{"compound": "KMn2(PO4)3", "space_group": "R-3c", "system": "double counting: following, kelvin: 600, wavelength: 633", "method": "r2SCAN+DMFT at 600 K with no U on the anions", "calculated paramagnetic-state gap in the dynamical mean-field theory calculation of optical properties [eV]": 2.3, "reflectance at a wavelength of 633 nm from dynamical mean-field theory [%]": 12, "DMFT absorption coefficient at 633 nm [per μm]": 0.0, "E(α = 5 μm⁻¹) in DMFT (insulator) [eV]": 2.5, "solar absorptance αs of the 200 nm insulating film (DMFT) [%]": 18}